DFT results

We ran PBE on hexagonal magnesium tantalum boride Mg3Ta2B10 (P6/mmm, #191) and found that its net magnetization is 0.00 Bohr magnetons per atom.